Simulation summary

transition-state theory with Eckart tunneling on PW6B95-D3(BJ)//ωB97X-D3(BJ) gives the gas-phase reaction HfCp2Cl2 + cyclo[OSiH2OSiH2OSiH2] → Hf(OSiH2OSiH2OSiH2(cyclo[CHCHCHCHCH]))CpCl2 (second reactant: a molecular model of a siloxane ring of three Si; surface modeled: silica) (remark: not checked against measurements; another of the model's groups binds in the highest saddle, which may lie too low) a common logarithm of the high-pressure limiting rate coefficient in cm³ molecule⁻¹ s⁻¹ at 100 °C of -35.9, a common logarithm of the high-pressure limiting rate coefficient in cm³ molecule⁻¹ s⁻¹ at 200 °C of -31.7, a common logarithm of the high-pressure limiting rate coefficient in cm³ molecule⁻¹ s⁻¹ at 300 °C of -28.9 and a common logarithm of the high-pressure limiting rate coefficient in cm³ molecule⁻¹ s⁻¹ at 400 °C of -27.0.

transition-state theory with Eckart tunneling on r2SCAN-D4//ωB97X-D3(BJ) gives the gas-phase insertion SiF4 + SiF2 → SiF3SiF3 (remark: the same calculation in ωB97M-V missed its lab check on rates; may be far slower at low pressure) a common logarithm of the high-pressure limiting rate coefficient in cm³ molecule⁻¹ s⁻¹ at 100 °C of -22.4, a common logarithm of the high-pressure limiting rate coefficient in cm³ molecule⁻¹ s⁻¹ at 200 °C of -20.6, a common logarithm of the high-pressure limiting rate coefficient in cm³ molecule⁻¹ s⁻¹ at 300 °C of -19.3 and a common logarithm of the high-pressure limiting rate coefficient in cm³ molecule⁻¹ s⁻¹ at 400 °C of -18.4.

transition-state theory with Eckart tunneling on r2SCAN-D4//ωB97X-D3(BJ) gives the protonolysis reaction RuF5(g) + HCOOH(g) → Ru(HCOO)F4(g) + HF(g) (remark: the same calculation in ωB97M-V missed its lab check on rates; overstated, as the saddle lies below the reactants) a common logarithm of the high-pressure limiting rate coefficient in cm³ molecule⁻¹ s⁻¹ at 100 °C of -9.4, a common logarithm of the high-pressure limiting rate coefficient in cm³ molecule⁻¹ s⁻¹ at 200 °C of -9.4, a common logarithm of the high-pressure limiting rate coefficient in cm³ molecule⁻¹ s⁻¹ at 300 °C of -9.5 and a common logarithm of the high-pressure limiting rate coefficient in cm³ molecule⁻¹ s⁻¹ at 400 °C of -9.9.

transition-state theory with Eckart tunneling on PW6B95-D3(BJ)//ωB97X-D3(BJ) predicts that the gas-phase ligand exchange Ni(acac)2 + SiH(CH3)3 → NiH(acac) + Si(CH3)3(OC(CH3)(CHC(CH3)(O))) (acac: acetylacetonate) (remark: not checked against measurements; a ground state's spin is unsure) has a common logarithm of the high-pressure limiting rate coefficient in cm³ molecule⁻¹ s⁻¹ at 100 °C of -26.6, a common logarithm of the high-pressure limiting rate coefficient in cm³ molecule⁻¹ s⁻¹ at 200 °C of -24.4, a common logarithm of the high-pressure limiting rate coefficient in cm³ molecule⁻¹ s⁻¹ at 300 °C of -22.9 and a common logarithm of the high-pressure limiting rate coefficient in cm³ molecule⁻¹ s⁻¹ at 400 °C of -21.9.

transition-state theory with Eckart tunneling on ωB97M-V//ωB97X-D3(BJ) predicts that the protonolysis reaction Sn(OH)3Cl(g) + H2O(g) → Sn(OH)4(g) + HCl(g) (remark: this method missed its lab check on rates) has a common logarithm of the high-pressure limiting rate coefficient in cm³ molecule⁻¹ s⁻¹ at 100 °C of -20.0, a common logarithm of the high-pressure limiting rate coefficient in cm³ molecule⁻¹ s⁻¹ at 200 °C of -18.8, a common logarithm of the high-pressure limiting rate coefficient in cm³ molecule⁻¹ s⁻¹ at 300 °C of -18.0 and a common logarithm of the high-pressure limiting rate coefficient in cm³ molecule⁻¹ s⁻¹ at 400 °C of -17.4.

transition-state theory with Eckart tunneling on PW6B95-D3(BJ)//ωB97X-D3(BJ) gives the formation of V(SiClF2)Cl3 from VCl4 and SiF2 via gas-phase insertion (remark: the same calculation in ωB97M-V missed its lab check on rates; overstated, as the saddle lies below the reactants; may be far slower at low pressure) a common logarithm of the high-pressure limiting rate coefficient in cm³ molecule⁻¹ s⁻¹ at 100 °C of -12.8, a common logarithm of the high-pressure limiting rate coefficient in cm³ molecule⁻¹ s⁻¹ at 200 °C of -13.0, a common logarithm of the high-pressure limiting rate coefficient in cm³ molecule⁻¹ s⁻¹ at 300 °C of -13.1 and a common logarithm of the high-pressure limiting rate coefficient in cm³ molecule⁻¹ s⁻¹ at 400 °C of -13.2.

transition-state theory with Eckart tunneling on r2SCAN-D4//ωB97X-D3(BJ) predicts that the formation of MoO(SiClF2)Cl2 from MoOCl3 and SiF2 via gas-phase insertion (remark: the same calculation in ωB97M-V missed its lab check on rates; in ωB97M-V at 300 °C it's limited by collisions, so only an upper bound; overstated, as the saddle lies below the reactants; may be far slower at low pressure) has a common logarithm of the high-pressure limiting rate coefficient in cm³ molecule⁻¹ s⁻¹ at 100 °C of -9.5, a common logarithm of the high-pressure limiting rate coefficient in cm³ molecule⁻¹ s⁻¹ at 200 °C of -9.5, a common logarithm of the high-pressure limiting rate coefficient in cm³ molecule⁻¹ s⁻¹ at 300 °C of -9.4 and a common logarithm of the high-pressure limiting rate coefficient in cm³ molecule⁻¹ s⁻¹ at 400 °C of -9.4.

transition-state theory with Eckart tunneling on ωB97M-V//ωB97X-D3(BJ) gives the gas-phase ligand exchange Ni(CH2CHCH2)Cp + SiH2I2 → NiCpI + SiH2ICH2CHCH2 (remark: not checked against measurements; needs a change of spin, so may be far slower; another path, which needs no crossing of spins, may set the rate) a log10 of the triplet-channel high-pressure limiting rate coefficient in cm³ molecule⁻¹ s⁻¹ at 100 °C of -25.9, a log10 of the triplet-channel high-pressure limiting rate coefficient in cm³ molecule⁻¹ s⁻¹ at 200 °C of -23.5, a log10 of the triplet-channel high-pressure limiting rate coefficient in cm³ molecule⁻¹ s⁻¹ at 300 °C of -21.9 and a log10 of the triplet-channel high-pressure limiting rate coefficient in cm³ molecule⁻¹ s⁻¹ at 400 °C of -20.8.

transition-state theory with Eckart tunneling on PBE0-D3(BJ)//ωB97X-D3(BJ) gives the gas-phase oxidative addition Ru(chd)(CO)2 + H2S → RuH(chd)(SH)(CO)2 (chd: 1,3-cyclohexadiene) (remark: the same calculation in ωB97M-V missed its lab check on rates; overstated, as the saddle lies below the reactants; may be far slower at low pressure) a common logarithm of the high-pressure limiting rate coefficient in cm³ molecule⁻¹ s⁻¹ at 100 °C of -10.1, a common logarithm of the high-pressure limiting rate coefficient in cm³ molecule⁻¹ s⁻¹ at 200 °C of -10.8, a common logarithm of the high-pressure limiting rate coefficient in cm³ molecule⁻¹ s⁻¹ at 300 °C of -11.3 and a common logarithm of the high-pressure limiting rate coefficient in cm³ molecule⁻¹ s⁻¹ at 400 °C of -11.7.

transition-state theory with Eckart tunneling on PW6B95-D3(BJ)//ωB97X-D3(BJ) gives the gas-phase formation of Co(SiCl3)(CO)3 and CH3CHCH2 from Co(CH2CHCH2)(CO)3 and SiHCl3 by silylation (remark: not checked against measurements; part of the path wasn't followed, so the barrier may be higher) a common logarithm of the high-pressure limiting rate coefficient in cm³ molecule⁻¹ s⁻¹ at 100 °C of -26.0, a common logarithm of the high-pressure limiting rate coefficient in cm³ molecule⁻¹ s⁻¹ at 200 °C of -23.7, a common logarithm of the high-pressure limiting rate coefficient in cm³ molecule⁻¹ s⁻¹ at 300 °C of -22.2 and a common logarithm of the high-pressure limiting rate coefficient in cm³ molecule⁻¹ s⁻¹ at 400 °C of -21.1.

transition-state theory with Eckart tunneling on ωB97M-V//ωB97X-D3(BJ) predicts that the gas-phase ligand exchange Sc(Me-amd)3 + BH3 → ScH(Me-amd)2 + BH2N(C(CH3)(NCH3))(CH3) (Me-amd: N,N'-dimethylacetamidinate) (remark: not checked against measurements; a lower saddle may exist; overstated, as the saddle lies below the reactants; the pair may be trapped as a complex) has a common logarithm of the high-pressure limiting rate coefficient in cm³ molecule⁻¹ s⁻¹ at 100 °C of -14.3, a common logarithm of the high-pressure limiting rate coefficient in cm³ molecule⁻¹ s⁻¹ at 200 °C of -14.0, a common logarithm of the high-pressure limiting rate coefficient in cm³ molecule⁻¹ s⁻¹ at 300 °C of -13.9 and a common logarithm of the high-pressure limiting rate coefficient in cm³ molecule⁻¹ s⁻¹ at 400 °C of -13.8.

transition-state theory with Eckart tunneling on r2SCAN-D4//ωB97X-D3(BJ) gives the gas-phase ligand exchange SnH3(CH3) + SiH4 → SnH4 + SiH3CH3 (remark: not checked against measurements) a common logarithm of the high-pressure limiting rate coefficient in cm³ molecule⁻¹ s⁻¹ at 100 °C of -49.6, a common logarithm of the high-pressure limiting rate coefficient in cm³ molecule⁻¹ s⁻¹ at 200 °C of -41.8, a common logarithm of the high-pressure limiting rate coefficient in cm³ molecule⁻¹ s⁻¹ at 300 °C of -36.7 and a common logarithm of the high-pressure limiting rate coefficient in cm³ molecule⁻¹ s⁻¹ at 400 °C of -33.1.

transition-state theory with Eckart tunneling on PW6B95-D3(BJ)//ωB97X-D3(BJ) gives the protonolysis reaction BCl(NH2)2(g) + NH3(g) → B(NH2)3(g) + HCl(g) (remark: the same calculation in ωB97M-V missed its lab check on rates) a common logarithm of the high-pressure limiting rate coefficient in cm³ molecule⁻¹ s⁻¹ at 100 °C of -20.2, a common logarithm of the high-pressure limiting rate coefficient in cm³ molecule⁻¹ s⁻¹ at 200 °C of -18.8, a common logarithm of the high-pressure limiting rate coefficient in cm³ molecule⁻¹ s⁻¹ at 300 °C of -17.8 and a common logarithm of the high-pressure limiting rate coefficient in cm³ molecule⁻¹ s⁻¹ at 400 °C of -17.1.

transition-state theory with Eckart tunneling on r2SCAN-D4//ωB97X-D3(BJ) predicts that the formation of In(CH2)(CH3)2 and OH from In(CH3)3 and a free O atom via gas-phase abstraction (remark: in ωB97M-V at 300 °C it's limited by collisions, so only an upper bound; overstated, as the saddle lies below the reactants; the pair may be trapped as a complex) has a common logarithm of the high-pressure limiting rate coefficient in cm³ molecule⁻¹ s⁻¹ at 100 °C of -9.2, a common logarithm of the high-pressure limiting rate coefficient in cm³ molecule⁻¹ s⁻¹ at 200 °C of -9.2, a common logarithm of the high-pressure limiting rate coefficient in cm³ molecule⁻¹ s⁻¹ at 300 °C of -9.1 and a common logarithm of the high-pressure limiting rate coefficient in cm³ molecule⁻¹ s⁻¹ at 400 °C of -9.1.

transition-state theory with Eckart tunneling on ωB97M-V//ωB97X-D3(BJ) gives the gas-phase reaction of WBr5 with HN(CH3)2 to form W(N(CH3)2)Br4 by proton transfer and HBr elimination (remark: this method missed its lab check on rates; strong spin-orbit coupling is left out) a common logarithm of the high-pressure limiting rate coefficient in cm³ molecule⁻¹ s⁻¹ at 100 °C of -18.5, a common logarithm of the high-pressure limiting rate coefficient in cm³ molecule⁻¹ s⁻¹ at 200 °C of -17.8, a common logarithm of the high-pressure limiting rate coefficient in cm³ molecule⁻¹ s⁻¹ at 300 °C of -17.3 and a common logarithm of the high-pressure limiting rate coefficient in cm³ molecule⁻¹ s⁻¹ at 400 °C of -16.9.

transition-state theory with Eckart tunneling on CCSD(T)//ωB97X-D3(BJ) predicts that the protonolysis reaction In(CH3)3(g) + PH3(g) → In(CH3)2(PH2)(g) + CH4(g) (remark: the same calculation in ωB97M-V missed its lab check on rates; its basis overbinds saddles with such heavy atoms, so the barrier is probably too low) has a common logarithm of the high-pressure limiting rate coefficient in cm³ molecule⁻¹ s⁻¹ at 100 °C of -28.8, a common logarithm of the high-pressure limiting rate coefficient in cm³ molecule⁻¹ s⁻¹ at 200 °C of -25.7, a common logarithm of the high-pressure limiting rate coefficient in cm³ molecule⁻¹ s⁻¹ at 300 °C of -23.6 and a common logarithm of the high-pressure limiting rate coefficient in cm³ molecule⁻¹ s⁻¹ at 400 °C of -22.1.

transition-state theory with Eckart tunneling on r2SCAN-D4//ωB97X-D3(BJ) predicts that the gas-phase reaction Ru(cyclo[CHCHCHCHN])(EtCp) + C6H5OH → Ru(OC6H5)(cyclo[CHCHCHCHN]) + EtCpH (second reactant: a molecular model of a phenolic hydroxyl; surface modeled: an oxidised carbon mask, or a resist; EtCpH: 1-ethylcyclopentadiene) (remark: not checked against measurements; part of the path wasn't followed, so the barrier may be higher) has a common logarithm of the high-pressure limiting rate coefficient in cm³ molecule⁻¹ s⁻¹ at 100 °C of -38.9, a common logarithm of the high-pressure limiting rate coefficient in cm³ molecule⁻¹ s⁻¹ at 200 °C of -33.1, a common logarithm of the high-pressure limiting rate coefficient in cm³ molecule⁻¹ s⁻¹ at 300 °C of -30.0 and a common logarithm of the high-pressure limiting rate coefficient in cm³ molecule⁻¹ s⁻¹ at 400 °C of -27.8.

transition-state theory with Eckart tunneling on r2SCAN-D4//ωB97X-D3(BJ) gives the gas-phase formation of Cu(SiCl3) and SiCl3I from CuI and Si2Cl6 by silylation (remark: not checked against measurements) a common logarithm of the high-pressure limiting rate coefficient in cm³ molecule⁻¹ s⁻¹ at 100 °C of -10.5, a common logarithm of the high-pressure limiting rate coefficient in cm³ molecule⁻¹ s⁻¹ at 200 °C of -10.8, a common logarithm of the high-pressure limiting rate coefficient in cm³ molecule⁻¹ s⁻¹ at 300 °C of -11.4 and a common logarithm of the high-pressure limiting rate coefficient in cm³ molecule⁻¹ s⁻¹ at 400 °C of -11.8.

transition-state theory with Eckart tunneling on PW6B95-D3(BJ)//ωB97X-D3(BJ) predicts that the oxidative addition CoH(PF3)3(g) + NH3(g) → CoH2(NH2)(PF3)3(g) (remark: the same calculation in ωB97M-V missed its lab check on rates; a lower saddle may exist; needs a change of spin, so may be far slower; may be far slower at low pressure; the pair may be trapped as a complex; a path in another spin may be far faster) has a log10 of the rate constant in cm³ molecule⁻¹ s⁻¹ (100 °C, quintet path, high-pressure limit) of -57.3, a log10 of the rate constant in cm³ molecule⁻¹ s⁻¹ (200 °C, quintet path, high-pressure limit) of -47.7, a log10 of the rate constant in cm³ molecule⁻¹ s⁻¹ (300 °C, quintet path, high-pressure limit) of -41.4 and a log10 of the rate constant in cm³ molecule⁻¹ s⁻¹ (400 °C, quintet path, high-pressure limit) of -37.0.

transition-state theory with Eckart tunneling on r2SCAN-D4//ωB97X-D3(BJ) gives the gas-phase abstraction Pt(MeCp)(CH3)3 + CF3 → Pt(MeCp)(CH2)(CH3)2 + CHF3 (remark: not checked against measurements) a common logarithm of the high-pressure limiting rate coefficient in cm³ molecule⁻¹ s⁻¹ at 100 °C of -15.5, a common logarithm of the high-pressure limiting rate coefficient in cm³ molecule⁻¹ s⁻¹ at 200 °C of -15.3, a common logarithm of the high-pressure limiting rate coefficient in cm³ molecule⁻¹ s⁻¹ at 300 °C of -15.2 and a common logarithm of the high-pressure limiting rate coefficient in cm³ molecule⁻¹ s⁻¹ at 400 °C of -15.1.

transition-state theory with Eckart tunneling on PBE0-D3(BJ)//ωB97X-D3(BJ) predicts that the gas-phase protolysis MnCp2 + CH3SH → Mn(CH3S)Cp + CpH (remark: the same calculation in ωB97M-V missed its lab check on rates; a ground state's spin is unsure) has a common logarithm of the high-pressure limiting rate coefficient in cm³ molecule⁻¹ s⁻¹ at 100 °C of -14.6, a common logarithm of the high-pressure limiting rate coefficient in cm³ molecule⁻¹ s⁻¹ at 200 °C of -14.5, a common logarithm of the high-pressure limiting rate coefficient in cm³ molecule⁻¹ s⁻¹ at 300 °C of -14.4 and a common logarithm of the high-pressure limiting rate coefficient in cm³ molecule⁻¹ s⁻¹ at 400 °C of -14.3.

transition-state theory with Eckart tunneling on r2SCAN-D4//ωB97X-D3(BJ) predicts that Co(tmeda)Cl2 + NH2 → Co(CH3N(CH2)CH2CH2N(CH3)CH3)Cl2 + NH3 in the gas phase (tmeda: tetramethylethylenediamine) (remark: not checked against measurements) has a common logarithm of the high-pressure limiting rate coefficient in cm³ molecule⁻¹ s⁻¹ at 100 °C of -15.8, a common logarithm of the high-pressure limiting rate coefficient in cm³ molecule⁻¹ s⁻¹ at 200 °C of -15.7, a common logarithm of the high-pressure limiting rate coefficient in cm³ molecule⁻¹ s⁻¹ at 300 °C of -15.6 and a common logarithm of the high-pressure limiting rate coefficient in cm³ molecule⁻¹ s⁻¹ at 400 °C of -15.5.

transition-state theory with Eckart tunneling on PW6B95-D3(BJ)//ωB97X-D3(BJ) predicts that the gas-phase protolysis TaH3Cp2 + PH3 → TaH2(PH2)Cp2 + H2 (remark: the same calculation in ωB97M-V missed its lab check on rates) has a common logarithm of the high-pressure limiting rate coefficient in cm³ molecule⁻¹ s⁻¹ at 100 °C of -35.1, a common logarithm of the high-pressure limiting rate coefficient in cm³ molecule⁻¹ s⁻¹ at 200 °C of -30.4, a common logarithm of the high-pressure limiting rate coefficient in cm³ molecule⁻¹ s⁻¹ at 300 °C of -27.3 and a common logarithm of the high-pressure limiting rate coefficient in cm³ molecule⁻¹ s⁻¹ at 400 °C of -25.1.

transition-state theory with Eckart tunneling on PW6B95-D3(BJ)//ωB97X-D3(BJ) predicts that the gas-phase ligand exchange Pt(acac)2 + BCl3 → Pt(acac)Cl + BCl2OC(CH3)(CHC(CH3)(O)) (acac: acetylacetonate) (remark: not checked against measurements; the pair may be trapped as a complex) has a common logarithm of the high-pressure limiting rate coefficient in cm³ molecule⁻¹ s⁻¹ at 100 °C of -19.7, a common logarithm of the high-pressure limiting rate coefficient in cm³ molecule⁻¹ s⁻¹ at 200 °C of -18.7, a common logarithm of the high-pressure limiting rate coefficient in cm³ molecule⁻¹ s⁻¹ at 300 °C of -18.0 and a common logarithm of the high-pressure limiting rate coefficient in cm³ molecule⁻¹ s⁻¹ at 400 °C of -17.5.

transition-state theory with Eckart tunneling on r2SCAN-D4//ωB97X-D3(BJ) gives gas-phase ligand exchange between MoH3Cl and SiH4 to form MoH4 and SiH3Cl (remark: not checked against measurements) a common logarithm of the high-pressure limiting rate coefficient in cm³ molecule⁻¹ s⁻¹ at 100 °C of -22.2, a common logarithm of the high-pressure limiting rate coefficient in cm³ molecule⁻¹ s⁻¹ at 200 °C of -20.2, a common logarithm of the high-pressure limiting rate coefficient in cm³ molecule⁻¹ s⁻¹ at 300 °C of -18.8 and a common logarithm of the high-pressure limiting rate coefficient in cm³ molecule⁻¹ s⁻¹ at 400 °C of -17.8.

transition-state theory with Eckart tunneling on CCSD(T)//ωB97X-D3(BJ) predicts that the protonolysis reaction Ta(OH)Br4(g) + H2O(g) → Ta(OH)2Br3(g) + HBr(g) (remark: the same calculation in ωB97M-V missed its lab check on rates; its basis overbinds saddles with such heavy atoms, so the barrier is probably too low) has a common logarithm of the high-pressure limiting rate coefficient in cm³ molecule⁻¹ s⁻¹ at 100 °C of -14.5, a common logarithm of the high-pressure limiting rate coefficient in cm³ molecule⁻¹ s⁻¹ at 200 °C of -14.3, a common logarithm of the high-pressure limiting rate coefficient in cm³ molecule⁻¹ s⁻¹ at 300 °C of -14.2 and a common logarithm of the high-pressure limiting rate coefficient in cm³ molecule⁻¹ s⁻¹ at 400 °C of -14.0.

transition-state theory with Eckart tunneling on r2SCAN-D4//ωB97X-D3(BJ) predicts that gas-phase ligand exchange between Rh(CH2CHCH2)(CO)2 and GeH4 to form RhH(CO)2 and GeH3CH2CHCH2 (remark: not checked against measurements) has a common logarithm of the high-pressure limiting rate coefficient in cm³ molecule⁻¹ s⁻¹ at 100 °C of -26.1, a common logarithm of the high-pressure limiting rate coefficient in cm³ molecule⁻¹ s⁻¹ at 200 °C of -21.9, a common logarithm of the high-pressure limiting rate coefficient in cm³ molecule⁻¹ s⁻¹ at 300 °C of -19.5 and a common logarithm of the high-pressure limiting rate coefficient in cm³ molecule⁻¹ s⁻¹ at 400 °C of -18.5.

transition-state theory with Eckart tunneling on PW6B95-D3(BJ)//ωB97X-D3(BJ) gives the gas-phase protolysis WF4I2 + HI → WF3I3 + HF (remark: the same calculation in ωB97M-V missed its lab check on rates) a common logarithm of the high-pressure limiting rate coefficient in cm³ molecule⁻¹ s⁻¹ at 100 °C of -29.0, a common logarithm of the high-pressure limiting rate coefficient in cm³ molecule⁻¹ s⁻¹ at 200 °C of -25.6, a common logarithm of the high-pressure limiting rate coefficient in cm³ molecule⁻¹ s⁻¹ at 300 °C of -23.4 and a common logarithm of the high-pressure limiting rate coefficient in cm³ molecule⁻¹ s⁻¹ at 400 °C of -21.8.

transition-state theory with Eckart tunneling on PBE0-D3(BJ)//ωB97X-D3(BJ) gives the Ti(CH3)Cl2 + SiH3Cl abstraction channel of the gas-phase Ti(CH3)Cl3 + SiH3 reaction (remark: not checked against measurements; overstated, as the saddle lies below the reactants) a common logarithm of the high-pressure limiting rate coefficient in cm³ molecule⁻¹ s⁻¹ at 100 °C of -12.2, a common logarithm of the high-pressure limiting rate coefficient in cm³ molecule⁻¹ s⁻¹ at 200 °C of -12.6, a common logarithm of the high-pressure limiting rate coefficient in cm³ molecule⁻¹ s⁻¹ at 300 °C of -12.7 and a common logarithm of the high-pressure limiting rate coefficient in cm³ molecule⁻¹ s⁻¹ at 400 °C of -12.8.

transition-state theory with Eckart tunneling on r2SCAN-D4//ωB97X-D3(BJ) predicts that the gas-phase ligand exchange Rh(EtCp)(CO)2 + AlCl3 → RhCl(CO)2 + Al(EtCp)Cl2 (remark: not checked against measurements; in ωB97M-V at 300 °C it's limited by the products' separation, so only an upper bound) has a common logarithm of the high-pressure limiting rate coefficient in cm³ molecule⁻¹ s⁻¹ at 100 °C of -29.3, a common logarithm of the high-pressure limiting rate coefficient in cm³ molecule⁻¹ s⁻¹ at 200 °C of -24.9, a common logarithm of the high-pressure limiting rate coefficient in cm³ molecule⁻¹ s⁻¹ at 300 °C of -22.0 and a common logarithm of the high-pressure limiting rate coefficient in cm³ molecule⁻¹ s⁻¹ at 400 °C of -19.9.

transition-state theory with Eckart tunneling on PBE0-D3(BJ)//ωB97X-D3(BJ) predicts that the gas-phase ligand exchange Pt(CH3)2(cod) + GeH4 → PtH(CH3)(cod) + GeH3CH3 (cod: 1,5-cyclooctadiene) (remark: not checked against measurements) has a common logarithm of the high-pressure limiting rate coefficient in cm³ molecule⁻¹ s⁻¹ at 100 °C of -30.7, a common logarithm of the high-pressure limiting rate coefficient in cm³ molecule⁻¹ s⁻¹ at 200 °C of -27.3, a common logarithm of the high-pressure limiting rate coefficient in cm³ molecule⁻¹ s⁻¹ at 300 °C of -25.0 and a common logarithm of the high-pressure limiting rate coefficient in cm³ molecule⁻¹ s⁻¹ at 400 °C of -23.4.

transition-state theory with Eckart tunneling on PW6B95-D3(BJ)//ωB97X-D3(BJ) gives the gas-phase reaction Sc(N(CH3)2)3 + CH3 → Sc(CH3NCH2)(N(CH3)2)2 + CH4 (remark: not checked against measurements) a common logarithm of the high-pressure limiting rate coefficient in cm³ molecule⁻¹ s⁻¹ at 100 °C of -12.1, a common logarithm of the high-pressure limiting rate coefficient in cm³ molecule⁻¹ s⁻¹ at 200 °C of -12.3, a common logarithm of the high-pressure limiting rate coefficient in cm³ molecule⁻¹ s⁻¹ at 300 °C of -12.4 and a common logarithm of the high-pressure limiting rate coefficient in cm³ molecule⁻¹ s⁻¹ at 400 °C of -12.4.